Calculations on a sheet of WMoS4 (+6% uniaxial strain in its plane, at right angles to a shortest lattice vector, other dimensions held) with DFT-PBEsol yield an E_vac − E_VBM of 5.7 eV.